Q: What does r2SCAN give for monoclinic LiLa₂PtO₆ (P2₁/c)?
A: The resistivity × MFP, worst axis is 224 ×10⁻¹⁶ Ω m² and the spin polarisation of the current is -98 %.

Task: estimate the r2SCAN result for orthorhombic LaAgGa (Pmma).
Answer: La 5d PDOS per atom integrated over occupied states 2.1, centre of gravity of the occupied La 5d states with respect to the Fermi energy -2.01 eV, La 4f PDOS per atom integrated over occupied states 0.1, centre of gravity of the occupied La 4f states with respect to the Fermi energy -1.49 eV, Ag 4d PDOS per atom integrated over occupied states 9.8 and centre of gravity of the occupied Ag 4d states with respect to the Fermi energy -5.13 eV

Q: What does r2SCAN give for hexagonal PuCl₃ (P6₃/m)?
A: The μ_0M is 0.57 T.

Task: estimate the r2SCAN result for monoclinic Y₄NiSeS₂ (P2/m).
Answer: DOS at E_F 0.53 per eV per atom